First-principles data

DFT (r2SCAN) run on monoclinic CaPt₂Sb₂ (space group P2₁/m) finished: volume = 23 Å³ per atom
r2SCAN+rVV10 run on monoclinic ordered RbI₀.₂Cl₀.₈ (space group C2/m) finished: volume = 38 Å³ per atom
DFT (r2SCAN) run on tetragonal CuAgSb (space group I4/mmm) finished: volume = 19 Å³ per atom
DFT (r2SCAN) run on Ca2Ni5Zn5 (space group Pmmm) finished: volume = 15 Å³ per atom
DFT (r2SCAN) run on monoclinic Sm(OH)₂F (space group P2₁/m) finished: volume = 10 Å³ per atom
DFT (r2SCAN) run on orthorhombic ScFe₁₀Si₂ (space group Immm) finished: volume = 12 Å³ per atom
DFT (r2SCAN) run on tetragonal CaMg₃₀SnO₃₂ (space group P4/mmm) finished: volume = 10 Å³ per atom
DFT (r2SCAN) run on tetragonal ZrIrPdZn (space group I4̄m2) finished: volume = 16 Å³ per atom